Task: estimate the r²SCAN+rVV10 result for Rb4Ce3HfSe8 in R-3m, rhombohedral.
Answer: field gradient Vzz (Hf) -4.24 ×10²¹ V/m², field gradient's asymmetry (Hf) 0.00, quadrupole coupling size (Hf) 346 MHz and highest NQR line (Hf) 74.1 MHz

Q: What does DFT (r2SCAN) give for Hf6GeAs3P2 in C2/m, monoclinic?
A: The field gradient Vzz (Ge) is 1.56 ×10²¹ V/m², the field gradient's asymmetry (Ge) is 0.23, the quadrupole coupling size (Ge) is 7.39 MHz, the highest NQR line (Ge) is 1.23 MHz, the field gradient Vzz (P) is -0.21 ×10²¹ V/m² and the field gradient's asymmetry (P) is 0.03.

Task: estimate the DFT (r2SCAN) result for CrCuAu6 in P4/mmm, tetragonal.
Answer: field gradient Vzz (Cu) 0.18 ×10²¹ V/m², field gradient's asymmetry (Cu) 0.00, quadrupole coupling size (Cu) 0.944 MHz and highest NQR line (Cu) 0.472 MHz

Q: What does DFT (r2SCAN) give for ScMgInGa in Pmmm, orthorhombic?
A: The field gradient Vzz (Sc) is -0.54 ×10²¹ V/m², the field gradient's asymmetry (Sc) is 0.37, the quadrupole coupling size (Sc) is 2.85 MHz, the highest NQR line (Sc) is 0.602 MHz, the field gradient Vzz (Mg) is 0.65 ×10²¹ V/m² and the field gradient's asymmetry (Mg) is 0.58.

Q: What does DFT (r2SCAN) give for Y4AlSe2S in P2/m?
A: The field gradient Vzz (Al) is 2.75 ×10²¹ V/m², the field gradient's asymmetry (Al) is 0.03, the quadrupole coupling size (Al) is 9.74 MHz, the highest NQR line (Al) is 2.92 MHz, the field gradient Vzz (S) is 1.56 ×10²¹ V/m² and the field gradient's asymmetry (S) is 0.68.

Task: estimate the DFT (r2SCAN) result for YAsSe in I4/mmm.
Answer: field gradient Vzz (Se) -3.86 ×10²¹ V/m² and field gradient's asymmetry (Se) 0.00

Task: estimate the DFT (r2SCAN) result for Ti4FeSb2 in I4/mcm.
Answer: field gradient Vzz (Ti) 2.62 ×10²¹ V/m², field gradient's asymmetry (Ti) 0.24, quadrupole coupling size (Ti) 15.6 MHz, highest NQR line (Ti) 3.33 MHz, field gradient Vzz (Fe) 2.74 ×10²¹ V/m² and field gradient's asymmetry (Fe) 0.00

Q: What does r²SCAN+rVV10 give for CuZn2AlTe4 in I-42m, tetragonal?
A: The field gradient Vzz (Cu) is 0.57 ×10²¹ V/m², the field gradient's asymmetry (Cu) is 0.00, the quadrupole coupling size (Cu) is 3.04 MHz, the highest NQR line (Cu) is 1.52 MHz, the field gradient Vzz (Zn) is -0.169 ×10²¹ V/m² and the field gradient's asymmetry (Zn) is 0.00.